Simulation summary

When ZrLi4O4 (P-43m) is calculated with r2SCANh, the net moment is 0.0 μB per atom.
When In2ZnS4 (R-3m) is calculated with PBE, the net moment is 0.0 μB per atom.
We ran HSEsol on Au3Rb3Sb2 (R-3m) and found that its net moment is 0.0 μB per atom.
We ran r²SCAN on Zr2Ti4Ag3 (I4/mmm) and found that its net moment is 0.0 μB per atom.
We ran r2SCAN+rVV10 on RbAuHfTe3 (P21/m) and found that its net moment is 0.0 μB per atom.
We ran r2SCANh on CuFeO5P (C2/c) and found that its net moment is 0.0 μB per atom.
We ran r²SCAN on Th6Mn23-type Fe23Zr6 and found that its net moment is 1.7 μB per atom.
We ran r2SCAN+rVV10 on Pb3Pt4Rb2 (Fmmm) and found that its net moment is 0.0 μB per atom.
We ran r2SCAN+U on Co2NaF6 (C2) (remark: the magnetic order is undecided) and found that its net moment is 0.0 μB per atom.
We ran r2SCANh on BiAgCs2Cl6 double perovskite and found that its net moment is 0.0 μB per atom.
When baddeleyite-type LuOF is calculated with HSE06, the net moment is 0.0 μB per atom.
We ran PBE on VK3OS3 (Cmc2_1) and found that its net moment is 0.0 μB per atom.
We ran r2SCAN+rVV10 on Sr3TaO8P (R3m) and found that its net moment is 0.0 μB per atom.
We ran PBE on FeTeCl7 (R3m) and found that its net moment is 0.0 μB per atom.
We ran r2SCAN+rVV10 on CoB2O3F2 (Cmc2_1) and found that its net moment is 0.0 μB per atom.
When NbLa2LiO6 (P2_1/c) is calculated with r²SCAN, the net moment is 0.0 μB per atom.
We ran r²SCAN on CoLa2PbO6 (P2_1/c) and found that its net moment is 0.0 μB per atom.
We ran r²SCAN on BeRh3Nb (Pm-3m) and found that its net moment is 0.0 μB per atom.
When TlI2 (P-3m1) is calculated with r2SCAN+rVV10, the net moment is 0.0 μB per atom.
We ran r²SCAN on MnCoRhSi (F-43m) and found that its net moment is 1.2 μB per atom.
We ran r2SCAN+rVV10 on Cs2CuB2O5 (Cc) and found that its net moment is 0.0 μB per atom.
When NiAgF3 (R-3) is calculated with r2SCAN+U (remark: the magnetic order is undecided), the net moment is 0.4 μB per atom.
When Mn4FeRu (Cmmm) is calculated with r²SCAN (remark: the magnetic order is undecided), the net moment is 0.0 μB per atom.
When Ca2Ni6Cu (R-3m) is calculated with PBE, the net moment is 0.2 μB per atom.